Task: estimate the r2SCAN meta-GGA result for an O atom (bonded to 1 In, 1 Ga and 2 Zn; 3.03 Å from the defect) at an O vacancy holding one H (charge -1; as H on metal; the missing O was bonded to 2 In and 2 Ga; nearest metals Ga at 2.1 Å, In at 2.4 Å, Ga at 2.4 Å, In at 2.8 Å and In at 3.2 Å) in amorphous InGaZnO4 (cooled at 270 K/ps) (remark: such values missed their lab check; a learned potential made the glass; it may ionize in a larger cell; metals trap two of the electrons, and in HSE06 such forms are almost never as stable as charge +1; includes a lasting rearrangement of the glass).
Answer: C_Q(¹⁷O) 1.67 MHz and quadrupolar asymmetry parameter η$_{Q}$ 0.75